First-principles data

Mg substituting for Ru at the Σ3 (112)[1-10] symmetric tilt grain boundary in CsCl-type RuAl, 1.15 solute atoms per nm² | RPBE (remark: not checked against measurements) | energy of segregation from the same kind of site in bulk RuAl to the most stable site (negative if bound) -0.43 eV